Calculated properties

one Ru atom on free-standing monolayer 1H-TaS2 with O in place of one S of the upper face was studied in RPBE on rev-vdW-DF2 geometries (remark: the same calculation in r2SCAN+rVV10 missed its lab check), where its binding energy at the most stable site, relative to the free atom (positive = bound) equals 5.37 eV, its energy at the top of the pass-through barrier, relative to the atom far from the sheet equals -1.80 eV, its energy of the most strongly bound site measured from the adatom state on the pristine sheet equals -1.28 eV and its relative energy of the pass-through transition state (zero: adatom on pristine sheet) equals 2.30 eV.
Within ωB97X-D3(BJ), gaseous N2H⁺ (singlet, cation of: diazenyl radical) is found to have a vibrational wavenumber in the harmonic approximation (mode 1 out of 4, lowest first) of 741 1/cm, a vibrational wavenumber in the harmonic approximation (mode 2 out of 4, lowest first) of 741 1/cm, a vibrational wavenumber in the harmonic approximation (mode 3 out of 4, lowest first) of 2427 1/cm and a vibrational wavenumber in the harmonic approximation (mode 4 out of 4, lowest first) of 3402 1/cm.
antipolar orthorhombic (Pbca) HfO2 doped with 12.5 cat.% Gd, charge-compensated by oxygen vacancies on 3.12% of the O sites (stress-free, one quasi-random Hf28Gd4O62 cell) was studied in DFT-LDA (remark: not checked against measurements), where its pseudocubic lattice parameter, shortest axis equals 5.007 Å, its b_pc (a_pc ≤ b_pc ≤ c_pc) equals 5.070 Å and its largest pseudocubic lattice parameter equals 5.204 Å.
the gas-phase dissociative ionization e⁻ + HfCp2F → HfCpF + Cp⁺ + 2 e⁻ was studied in B2GP-PLYP-D3(BJ)//ωB97X-D3(BJ) (remark: not checked against measurements), where its E_th (thermochemical, 0 K) equals 12.85 eV.
Within RPBE ΔSCF on r2SCAN+rVV10 geometries, a C atom (in C10H8Ru; bonded to 2 C and Ru, and to Ir of the surface; one of 2 alike) of reacted RuCp2 (split into C10H8Ru (on Ir) and 2 × H (on Ir)) on clean Ir(111) (coverage 0.98 per nm²) (remark: its lab check passed, but had no case like this; other products may be lower) is found to have a C 1s binding energy (referenced to the Fermi level, calibrated to one measured line) of 284.33 eV.
V_O in sinoite (Si2N2O) (in its lowest form at each charge) was studied in DD-r2SCAN (remark: not checked against measurements), where its relaxation volume of the defect with charge 0 equals -9.2 Å^3, its strain derivative of the formation energy in charge state 0 under tensile biaxial strain in the (001) plane equals 235 meV/% and its dE_f/dε (uniaxial stress ∥ [100], tensile ε > 0, q = 0) equals 168 meV/%.
Within r2SCAN+rVV10, a wurtzite-phase GaN (0001) layer between two grounded N-terminated HfN (111) contacts (8 cation planes thick, rock-salt HfN strained to fit the film, abrupt single-domain model, planes counted from the interface that the polarization points away from) (remark: not checked against measurements; an electrode reconstructed) is found to have a polar cation–anion off-centring along the film normal in cation layer 7 of 0.64 Å and a polar cation–anion off-centring along the film normal in cation layer 8 of 0.64 Å.
The B_Ge–V_Ge center in Ge (at the measured lattice, charge 0, spin 1/2, about Cs symmetry) was studied in r2SCAN on HSE06 geometries (remark: sensitive to the k-mesh), where its net unpaired spin on all boron atoms combined equals 0.01 electrons and its net unpaired spin on all germanium atoms combined equals 0.99 electrons.